Calculated properties

formula  space group  system  theory  remark  result  measured
monoclinic Au$_{6}$CuAl$_{2}$  C2/m  +1.2% equibiaxial strain in (001)  DFT-r2SCAN  -  average DOS within approximately ±0.2 eV of the Fermi level 0.270 states/eV per atom; ΔE vs. the undeformed cell 1.247 meV per atom; average of the two in-plane principal stresses (tension taken as positive) 0.988 GPa  -
orthorhombic HgSnBi$_{2}$  Pmmn  -  optB88-vdW  -  average DOS within approximately ±0.2 eV of the Fermi level 0.485 states/eV per atom  -
trigonal HfZrSnS$_{6}$  P3m1  -  DFT-PBEsol  -  average DOS within approximately ±0.2 eV of the Fermi level 0.396 states/eV per atom  -
tetragonal Mo$_{2}$Mn  I4/mmm  constrained to the Nb$_{2}$Mn lattice  DFT-PBEsol  -  average DOS within approximately ±0.2 eV of the Fermi level 1.337 states/eV per atom; mean Fermi speed 3.067 10⁵ m/s; electron spin polarization in an energy window around E$_{F}$ 52.22 %; maximum spin magnetic moment on a single atom 1.843 μ_B  -
hexagonal V$_{4}$C$_{2}$GaSn  P$\bar{6}$m2  -  SCAN+rVV10  -  average DOS within approximately ±0.2 eV of the Fermi level 0.616 states/eV per atom  -
orthorhombic Mg$_{2}$Cd$_{3}$AuCu$_{2}$  C222  -  DFT-PBEsol  -  average DOS within approximately ±0.2 eV of the Fermi level 0.232 states/eV per atom  -
γ′-TiCo$_{3}$  -  uniaxial [111] strain of +0.75%  DFT-PBEsol  doubtful  average DOS within approximately ±0.2 eV of the Fermi level 1.313 states/eV per atom; electron spin polarization in an energy window around E$_{F}$ -44.93 %  -
tetragonal LiCa$_{2}$RuO$_{6}$  I4/m  uniaxial [110] strain of -0.8%  DFT-r2SCAN  -  average DOS within approximately ±0.2 eV of the Fermi level 0.314 states/eV per atom; electron spin polarization in an energy window around E$_{F}$ 98.57 %; maximum spin magnetic moment on a single atom 0.624 μ_B; ΔE vs. the undeformed cell 0.256 meV per atom; tension-positive uniaxial stress -0.991 GPa  -
ZnSe  Fm-3m  at 2 GPa  MS-PBEl  -  average DOS within approximately ±0.2 eV of the Fermi level 0.317 states/eV per atom; mean Fermi speed 4.627 10⁵ m/s  -
tetragonal Al$_{2}$B$_{3}$N$_{3}$P$_{2}$  I$\bar{4}$m2  -  DFT-PBEsol  -  average DOS within approximately ±0.2 eV of the Fermi level 0.198 states/eV per atom  -
trigonal CrMo$_{3}$C$_{2}$N$_{2}$  P3m1  -  TASK  -  average DOS within approximately ±0.2 eV of the Fermi level 0.356 states/eV per atom  -
tetragonal PdIn$_{2}$  I4/mcm  -  DFT-r2SCAN  doubtful  average DOS within approximately ±0.2 eV of the Fermi level 0.353 states/eV per atom  -
tetragonal FeNi  P4/mmm  constrained to the FePt lattice  DFT (LDA)  -  average DOS within approximately ±0.2 eV of the Fermi level 0.832 states/eV per atom; mean Fermi speed 3.951 10⁵ m/s; electron spin polarization in an energy window around E$_{F}$ -58.82 %; maximum spin magnetic moment on a single atom 2.734 μ_B  unstrained Fe0.5Ni0.5 (alloy, Fm-3m): ordered moment 2.54 μB (single crystal, for Fe, 300 K, disordered, neutron scattering)
CaMgZn2Al2  P-3m1  -  AM05  -  average DOS within approximately ±0.2 eV of the Fermi level 0.389 states/eV per atom  -
tetragonal ScNbMnFe  P4$_{2}$/mmc  +4.5% equibiaxial strain in (001)  AM05  -  average DOS within approximately ±0.2 eV of the Fermi level 0.952 states/eV per atom; electron spin polarization in an energy window around E$_{F}$ -52.36 %; maximum spin magnetic moment on a single atom 0.634 μ_B; ΔE vs. the undeformed cell 55.92 meV per atom; average of the two in-plane principal stresses (tension taken as positive) 13.40 GPa  -
orthorhombic Pt$_{4}$NiAl$_{2}$Ru$_{3}$  Amm2  constrained to the Pt$_{4}$NiAl$_{2}$Co$_{3}$ lattice  DFT-HSE06  -  average DOS within approximately ±0.2 eV of the Fermi level 0.657 states/eV per atom  -
tetragonal Rb$_{2}$Al$_{2}$PbSn  P4mm  under +6.75% shear between [110] and [001]  vdW-DF2  doubtful  average DOS within approximately ±0.2 eV of the Fermi level 0.191 states/eV per atom  -
tetragonal Ni$_{5}$GaP  P4/mmm  -1% equibiaxial strain in (100)  DFT-r2SCAN  -  average DOS within approximately ±0.2 eV of the Fermi level 0.166 states/eV per atom; ΔE vs. the undeformed cell 2.350 meV per atom; average of the two in-plane principal stresses (tension taken as positive) -3.382 GPa  -
tetragonal Ba$_{2}$Cd$_{4}$InSi$_{3}$  P$\bar{4}$m2  -  HISS  -  average DOS within approximately ±0.2 eV of the Fermi level 0.238 states/eV per atom  -
ZrP  P63/mmc  -  PBEsol+SOC  -  average DOS within approximately ±0.2 eV of the Fermi level 0.561 states/eV per atom  -
tetragonal NdScSb  I4/mmm  -  LDA (VWN)  -  average DOS within approximately ±0.2 eV of the Fermi level 5.059 states/eV per atom; electron spin polarization in an energy window around E$_{F}$ 81.39 %; maximum spin magnetic moment on a single atom 3.576 μ_B  -
Pt2RuAl4  R3m  -  r²SCAN+rVV10  doubtful: the average over energy may be far from the value at the Fermi level itself, and can even change the other way  average DOS within approximately ±0.2 eV of the Fermi level 0.533 states/eV per atom  -
Nb8Al  I4/mmm  on the lattice of Nb8In  DFT-PBEsol  -  average DOS within approximately ±0.2 eV of the Fermi level 1.069 states/eV per atom; shear modulus (VRH average) 29.62 GPa; VRH Young's modulus 83.45 GPa; elastic constant C$_{11}$ 183.6 GPa; elastic constant C$_{12}$ 152.8 GPa; elastic constant C$_{13}$ 119.9 GPa  -
cubic nickel germanide  P2$_{1}$3  uniaxial [111] strain of +2%  DFT-r2SCAN  doubtful: the average over energy may be far from the value at the Fermi level itself, and can even change the other way  average DOS within approximately ±0.2 eV of the Fermi level 0.391 states/eV per atom  -